Calculated properties

r2SCAN meta-GGA predicts that Ga on Si's site in amorphous Si2N2O (mean over sites) (remark: the same calculation in HSE06 failed its lab check in oxides; a learned potential made the glass) has a transition level above valence band (0/-1) of 0.40 eV and a transition level above valence band (-1/-2) of 3.64 eV.

HSE06 hybrid DFT predicts that Ge₀.₃₉Se₀.₂₄₄S₀.₃₆₆ glass (remark: a learned potential made the glass) has a calculated gap without tail states of 2.463 eV.

r2SCAN+rVV10 gives silicon-nitrogen-hydrogen glass (48 at.% Si, 23 at.% N and 29 at.% H, 2.464 g/cm3) (remark: a learned potential made the glass; this method failed its lab check; its conductivities tend to be low) a Allen-Feldman thermal conductivity at 300 K of 0.767 W/(m K) and a thermal diffusivity at 300 K of 0.387 mm²/s.

r2SCAN meta-GGA gives non-crystalline W₀.₆₈Zr₀.₃₂ (remark: a learned potential made the glass; this method failed its lab check) a total thermal conductivity (100 K) of 2.02 W/(m K), a total thermal conductivity (150 K) of 2.87 W/(m K), a total thermal conductivity (200 K) of 3.70 W/(m K), a total thermal conductivity (250 K) of 4.53 W/(m K), a total thermal conductivity (400 K) of 7.08 W/(m K) and a total thermal conductivity (500 K) of 8.84 W/(m K).